With r2SCAN+rVV10, we obtain for ThTe2 (space group P-62m) a shear modulus of 28 GPa and a Young's modulus of 75 GPa.
With r2SCAN+U, we obtain for Ni7FeO8 (space group I4/mmm) a shear modulus of 99 GPa and a Young's modulus of 256 GPa.
Calculations on ZnBe2Se3 (space group Imm2) with r2SCAN+rVV10 yield a shear modulus of 46 GPa and a Young's modulus of 114 GPa.
Calculations on Pt2Se3S (space group P-3m1) with r2SCAN+rVV10 yield a shear modulus of 31 GPa and a Young's modulus of 76 GPa.
Calculations on Y2V2Si3O12 (space group C2/c) with r2SCAN+U+rVV10 yield a shear modulus of 43 GPa and a Young's modulus of 117 GPa.
Calculations on Li3YN2 (space group Ia-3) with DFT (r2SCAN) yield a shear modulus of 47 GPa and a Young's modulus of 120 GPa.
With DFT (r2SCAN), we obtain for Y7In3O2 (space group Cmmm) a shear modulus of 47 GPa and a Young's modulus of 116 GPa.
With DFT (r2SCAN), we obtain for YCo3Ga2 (space group Cmmm) a shear modulus of 66 GPa and a Young's modulus of 168 GPa.